DFT results

Calculations on LaMn3Cr4O12 (space group Im-3) with r2SCAN yield a largest atom-resolved magnetic moment of 3.29 Bohr magnetons, a μ_0M_s of 0.00 T and an energetic preference for ferromagnetism over the lowest-lying alternative ordering of -18 meV per magnetic atom. With r2SCAN+U, we obtain for Na3Ni2RuO6 (space group Fddd) a computed Eg of 1.37 eV.